DFT results

r²SCAN+SOC predicts that NbVPt2 in Cmmm has a magnetocrystalline anisotropy constant of 1.02 MJ/m³ and a magnetic anisotropy ΔE of 0.39 meV per magnetic atom.

r²SCAN+SOC predicts that Mn1 Se2 in R-3m, rhombohedral has a magnetocrystalline anisotropy constant of 1.07 MJ/m³, a magnetic anisotropy ΔE of 0.43 meV per magnetic atom, an anisotropy field of 5.0 T, a magnetic hardness parameter κ of 2.14 and a theoretical maximum energy product of 59 kJ/m³.

r²SCAN+SOC gives Cr1 Cs2 F6 In1 in Fm-3m, cubic a magnetocrystalline anisotropy constant of -0.012 MJ/m³ and a magnetic anisotropy ΔE of -0.014 meV per magnetic atom.

r²SCAN+SOC gives Sc2MnAg in P4/mmm a magnetocrystalline anisotropy constant of -0.19 MJ/m³ and a magnetic anisotropy ΔE of -0.093 meV per magnetic atom.

r²SCAN+SOC predicts that Ti5Mn4Al in P4/mmm has a magnetocrystalline anisotropy constant of -0.0053 MJ/m³ and a magnetic anisotropy ΔE of -0.0023 meV per magnetic atom.

r²SCAN+SOC gives CoNi2CuN in P4/mmm a magnetocrystalline anisotropy constant of 1.56 MJ/m³, a magnetic anisotropy ΔE of 0.50 meV per magnetic atom, an anisotropy field of 7.6 T, a magnetic hardness parameter κ of 2.70 and a theoretical maximum energy product of 54 kJ/m³.

r²SCAN+SOC predicts that Au1 Fe3 Pd4 in Pmma, orthorhombic has a magnetocrystalline anisotropy constant of 0.12 MJ/m³, a magnetic anisotropy ΔE of 0.028 meV per magnetic atom, an anisotropy field of 0.26 T, a magnetic hardness parameter κ of 0.34 and a theoretical maximum energy product of 178 kJ/m³.

r²SCAN+SOC predicts that Zr3Co2PtAl3 in P-62m has a magnetocrystalline anisotropy constant of -0.20 MJ/m³ and a magnetic anisotropy ΔE of -0.094 meV per magnetic atom.

r²SCAN+SOC predicts that Fe1 Sc1 Si1 in I4/mmm, tetragonal has a magnetocrystalline anisotropy constant of -0.60 MJ/m³ and a magnetic anisotropy ΔE of -0.18 meV per magnetic atom.

r²SCAN+SOC gives F1 Mo1 O1 in P3m1, trigonal a magnetocrystalline anisotropy constant of 7.35 MJ/m³ and a magnetic anisotropy ΔE of 1.7 meV per magnetic atom.

r²SCAN+SOC predicts that Ni5 Pt6 V1 in Cmmm, orthorhombic has a magnetocrystalline anisotropy constant of 1.46 MJ/m³, a magnetic anisotropy ΔE of 0.24 meV per magnetic atom, an anisotropy field of 11 T, a magnetic hardness parameter κ of 4.11 and a theoretical maximum energy product of 22 kJ/m³.

r²SCAN+SOC predicts that Fe1 Pt5 in Amm2, orthorhombic has a magnetocrystalline anisotropy constant of 4.69 MJ/m³, a magnetic anisotropy ΔE of 2.6 meV per magnetic atom, an anisotropy field of 17 T, a magnetic hardness parameter κ of 3.57 and a theoretical maximum energy product of 92 kJ/m³.

r²SCAN+SOC gives MnIrS3 in R-3 a magnetocrystalline anisotropy constant of -1.16 MJ/m³ and a magnetic anisotropy ΔE of -0.63 meV per magnetic atom.

r²SCAN+SOC gives FeCoNi2 in I4/mmm a magnetocrystalline anisotropy constant of 0.56 MJ/m³, a magnetic anisotropy ΔE of 0.038 meV per magnetic atom, an anisotropy field of 0.88 T, a magnetic hardness parameter κ of 0.53 and a theoretical maximum energy product of 502 kJ/m³. In experiments on Fe0.25Co0.25Ni0.5 (alloy, Fm-3m), the magnetic anisotropy constant is 0.0004 MJ/m³ (293 K, K1; composition in %).

r²SCAN+SOC predicts that Cr1 Rh1 V6 in Cmmm, orthorhombic has a magnetocrystalline anisotropy constant of 0.069 MJ/m³.

r²SCAN+SOC predicts that Ag1 Pd1 Pt2 in R-3m, rhombohedral has a magnetocrystalline anisotropy constant of -1.38 MJ/m³ and a magnetic anisotropy ΔE of -0.53 meV per magnetic atom.